{"compound": "ScRhTe", "space_group": "F-43m", "system": "point defect Ni_Rh, 1 in 8", "method": "r²SCAN+rVV10", "substitutional energy [eV]": 1.64}
{"compound": "AuIn₂", "space_group": "Fm-3m", "system": "vanadium-on-Au substitution, 1 in 8", "method": "AM05", "remark": "doubtful: it includes the strain energy of another functional's geometry", "substitutional energy [eV]": 2.14}